Simulation summary

Compound; Space group; Theory; Result
La3Ir3Sb4; I-43d, no. 220; r2SCAN meta-GGA; "mean Bader charge (La) 1.54 e; mean Bader charge (Ir) -1.26 e; mean Bader charge (Sb) -0.21 e"
Ag2TaNbO6; P2_12_12, no. 18; r2SCAN meta-GGA; "mean Bader charge (Ag) 0.72 e; mean Bader charge (Ta) 3.03 e; mean Bader charge (Nb) 2.90 e; mean Bader charge (O) -1.23 e"